a-In-Ga-O (cation ratio In:Ga = 1:1), O atom (bonded to 2 In and 2 Ga; 3.22 Å from the defect) at interstitial H (charge -1; as a hydroxyl; nearest metals Ga at 2.4 Å, In at 2.7 Å, In at 2.8 Å, Ga at 3.0 Å and Ga at 3.1 Å)
functional: LAK on r2SCAN geometries
remark: such values missed their lab check; a learned potential made the glass; it may ionize in a larger cell; metals trap two of the electrons, and in HSE06 such forms are almost never as stable as charge +1
¹⁷O quadrupole coupling C_Q (eQV_zz/h): 2.25 MHz

a-InGaZnO (In:Ga:Zn = 2:1:3), O atom (bonded to 3 In and 1 Ga; 3.00 Å from the defect) at an O vacancy holding one H (charge -1; as H on metal; the missing O was bonded to 1 Ga and 3 Zn; nearest metals Ga at 1.8 Å, Zn at 1.9 Å, Zn at 2.5 Å, Zn at 2.9 Å and Zn at 3.3 Å)
functional: LAK on r2SCAN geometries
remark: such values missed their lab check; a learned potential made the glass; it may ionize in a larger cell; metals trap two of the electrons, and in HSE06 such forms are almost never as stable as charge +1; the sign means little, as η is near 1
¹⁷O quadrupole coupling C_Q (eQV_zz/h): 1.88 MHz

a-In-Ga-O (cation ratio In:Ga = 1:5), O atom (bonded to 3 Ga at 1.82 to 1.90 Å) (the higher in coupling of 2 such), defect-free, quenched sample 4
functional: r2SCAN with semicore states
remark: such values missed their lab check; a learned potential made the glass
¹⁷O quadrupole coupling C_Q (eQV_zz/h): 5.04 MHz

a-InGaZnO (In:Ga:Zn = 3:2:1), O atom (bonded to 3 In and 1 Zn; to 3 In without the defect; 2.27 Å from the defect) at interstitial H (charge -1; as a hydroxyl; nearest metals Zn at 2.4 Å, Zn at 2.6 Å, Ga at 2.7 Å, In at 2.7 Å and In at 3.0 Å)
functional: LAK on r2SCAN geometries
remark: such values missed their lab check; a learned potential made the glass; metals trap two of the electrons, and in HSE06 such forms are almost never as stable as charge +1; includes a lasting rearrangement of the glass; the sign means little, as η is near 1
¹⁷O quadrupole coupling C_Q (eQV_zz/h): -2.02 MHz

a-InGaZnO (In:Ga:Zn = 5:1:3), O atom (bonded to 3 In; 3.60 Å from the defect) at an O vacancy (charge 0; the missing O was bonded to 2 In, 1 Ga and 1 Zn; nearest metals In at 1.7 Å, In at 1.9 Å, Zn at 2.6 Å, Ga at 3.2 Å and Ga at 3.3 Å)
functional: HSE06 on r2SCAN geometries
remark: such values missed their lab check; a learned potential made the glass
¹⁷O quadrupole coupling C_Q (eQV_zz/h): 5.37 MHz

a-In-Ga-O (cation ratio In:Ga = 1:2), O atom (bonded to 1 In and 2 Ga; 3.98 Å from the defect) at an O vacancy holding one H (charge -1; as H on metal; the missing O was bonded to 2 In and 2 Ga; nearest metals In at 1.8 Å, Ga at 2.0 Å, In at 2.1 Å, Ga at 2.5 Å and Ga at 3.7 Å)
functional: LAK on r2SCAN geometries
remark: such values missed their lab check; a learned potential made the glass; metals trap two of the electrons, and in HSE06 such forms are almost never as stable as charge +1
¹⁷O quadrupole coupling C_Q (eQV_zz/h): 4.69 MHz

a-Ga-Zn-O (cation ratio Ga:Zn = 2:1), O atom (neighbours Zn at 1.86 Å (which has 3 O), Ga at 1.90 Å (4 O), Ga at 1.90 Å (4 O); 3.92 Å from the defect) at an O vacancy (charge +2; the missing O was bonded to 2 Ga and 1 Zn; nearest metals Ga at 2.0 Å, Ga at 2.3 Å, Zn at 2.5 Å, Ga at 3.1 Å and Ga at 3.4 Å)
functional: LAK on r2SCAN geometries
remark: such values missed their lab check; a learned potential made the glass; includes a lasting rearrangement of the glass
¹⁷O quadrupole coupling C_Q (eQV_zz/h): 4.63 MHz
asymmetry parameter of the nuclear quadrupole interaction: 0.40

a-InGaZnO (In:Ga:Zn = 2:3:1), O atom (bonded to 1 In and 2 Ga; 3.29 Å from the defect) at an O vacancy holding one H (charge +1; as H on metal; the missing O was bonded to 2 In and 2 Ga; nearest metals Ga at 1.9 Å, Ga at 2.4 Å, In at 2.4 Å, In at 2.8 Å and In at 3.4 Å)
functional: LAK on r2SCAN geometries
remark: such values missed their lab check; a learned potential made the glass
¹⁷O quadrupole coupling C_Q (eQV_zz/h): 5.13 MHz

amorphous InGaZnO4 (cooled at 3 K/ps), O atom (bonded to 1 In, 1 Ga and 1 Zn; 3.65 Å from the defect) at an O vacancy (charge +2; the missing O was bonded to 1 In and 1 Ga; nearest metals In at 2.3 Å, Zn at 2.9 Å, Ga at 3.1 Å, In at 3.2 Å and In at 3.3 Å)
functional: r²SCAN
remark: such values missed their lab check; a learned potential made the glass; includes a lasting rearrangement of the glass
¹⁷O quadrupole coupling C_Q (eQV_zz/h): -3.34 MHz
asymmetry parameter of the nuclear quadrupole interaction: 0.40

a-In-Zn-O (cation ratio In:Zn = 1:1), O atom (bonded to 3 In; 2.84 Å from the defect) at an O vacancy holding two H (charge 0; as two H on metals; the missing O was bonded to 3 In and 1 Zn; nearest metals Zn at 1.9 Å, In at 2.1 Å, In at 2.2 Å, In at 2.8 Å and In at 3.0 Å)
functional: r²SCAN
remark: such values missed their lab check; a learned potential made the glass
¹⁷O quadrupole coupling C_Q (eQV_zz/h): 3.64 MHz
asymmetry parameter of the nuclear quadrupole interaction: 0.58

a-InGaZnO (In:Ga:Zn = 4:1:1), O atom (bonded to 2 In and 1 Zn; 1.97 Å from the defect) at interstitial H (charge +1; as a hydroxyl; nearest metals Zn at 2.5 Å, In at 2.6 Å, In at 2.6 Å, In at 3.3 Å and Zn at 3.4 Å)
functional: r²SCAN
remark: such values missed their lab check; a learned potential made the glass
¹⁷O quadrupole coupling C_Q (eQV_zz/h): 5.31 MHz
asymmetry parameter of the nuclear quadrupole interaction: 0.64

a-InGaZnO (In:Ga:Zn = 1:4:1), O atom (bonded to 2 Ga and 1 Zn; 2.70 Å from the defect) at an O vacancy holding one H (charge -1; as H on metal; the missing O was bonded to 2 Ga and 1 Zn; nearest metals Ga at 1.3 Å, Ga at 1.7 Å, Zn at 2.1 Å, Ga at 3.0 Å and Ga at 3.5 Å)
functional: LAK on r2SCAN geometries
remark: such values missed their lab check; a learned potential made the glass; metals trap two of the electrons, and in HSE06 such forms are almost never as stable as charge +1
¹⁷O quadrupole coupling C_Q (eQV_zz/h): 3.21 MHz

a-InGaZnO (In:Ga:Zn = 1:2:1), O atom (bonded to 1 In, 1 Ga and 1 Zn at 1.84 to 2.05 Å), defect-free, quenched sample 6
functional: LAK on r2SCAN geometries
remark: such values missed their lab check; a learned potential made the glass
¹⁷O quadrupole coupling C_Q (eQV_zz/h): 4.90 MHz

amorphous In-Zn oxide (In:Zn = 2:1), O atom (bonded to 3 In; 2.93 Å from the defect) at interstitial H (charge -1; as a hydroxyl; nearest metals Zn at 2.1 Å, Zn at 2.4 Å, In at 2.7 Å, In at 2.8 Å and In at 2.9 Å)
functional: r²SCAN
remark: such values missed their lab check; a learned potential made the glass; it may ionize in a larger cell; metals trap two of the electrons, and in HSE06 such forms are almost never as stable as charge +1
¹⁷O quadrupole coupling C_Q (eQV_zz/h): -1.92 MHz
asymmetry parameter of the nuclear quadrupole interaction: 0.89

a-In-Zn-O (cation ratio In:Zn = 1:2), O atom (bonded to 2 In and 2 Zn; 2.82 Å from the defect) at interstitial H (charge -1; as H on metal; nearest metals In at 1.8 Å, Zn at 1.9 Å, Zn at 2.1 Å, In at 2.9 Å and In at 2.9 Å)
functional: LAK on r2SCAN geometries
remark: such values missed their lab check; a learned potential made the glass; usually not the lowest form at this charge
¹⁷O quadrupole coupling C_Q (eQV_zz/h): 2.28 MHz

amorphous In$_{2}$O$_{3}$, O atom (bonded to 4 In at 2.05 to 2.36 Å), defect-free, quenched sample 5
functional: r2SCAN with semicore states
remark: such values missed their lab check; a learned potential made the glass
¹⁷O quadrupole coupling C_Q (eQV_zz/h): 2.61 MHz